Computed values

Compound; Case; Theory; Remark; Result
aqueous hydrolysis of the silicon model compound Si(SiH3)F2-SiH3 at the Si-Si bond; 4 further explicit waters, in pure water, associative path; LC-ωPBE-D3(BJ)/SMD//B3LYP-D4; this method missed its lab check; "Gibbs energy barrier at 25 °C (largest rise from the reactants or any minimum reached first) 89.7 kJ/mol; log10 of the Eyring rate per bond in s⁻¹ (25 °C, in pure water) -2.9"
hydrolytic scission of the Si–O linkage of Si(NH2)(OH)2-OSiH3, a molecular model of silicon oxynitride, facilitated by H3PO4 in aqueous medium; 3 further explicit waters, etchant at 1 mol/L, associative path; PBE0-D3(BJ)/SMD//B3LYP-D4; "this method missed its lab check; probably overstates the barrier, as another protonated group would leave first; rough, as its top isn't a saddle"; "Gibbs energy barrier at 25 °C (largest rise from the reactants or any minimum reached first, even off the path) 54.2 kJ/mol; log10 of the Eyring rate per bond in s⁻¹ (25 °C, 1 mol/L of etchant) 3.3"